{"compound": "α-cristobalite SiO2(101) with 4.9 single silanols per nm²", "system": "reaction O-In(acac)2* + H2O → O-In(OH)(acac)* + Hacac (co-reactant's ligand exchange; following O-H* + In(acac)3 → O-In(acac)2* + Hacac; the grafted In is bonded to one O and one OH of the surface), 1.63 nm² cell", "method": "r2SCAN+rVV10", "TS bond length of the new In-O bond [Å]": 2.16, "H-O distance at the transition state (a bond that the reaction forms, shorter of two) [Å]": 1.08, "H-O distance at the transition state (a bond that the reaction forms, longer of two) [Å]": 1.12, "transition-state O-H bond length, shorter of the two bonds broken [Å]": 1.32, "interatomic O-H distance at the TS for the longer of two bonds that break [Å]": 1.39, "transition-state In-O bond length, shorter of the two bonds broken [Å]": 2.20}
{"compound": "monoclinic hafnium dioxide", "system": "Cu at an interstitial site neighboring Sn on the Hf site, charge +1, atom: Sn with 7 O at 2.05 to 2.54 Å and 1 Cu at 2.54 Å, part of the defect", "method": "PBEsol ΔSCF on r2SCAN geometries", "remark": "such values missed their lab check, which had only other elements", "Sn 3d XPS chemical shift vs. Sn on the Hf site (q = 0) [eV]": 0.24}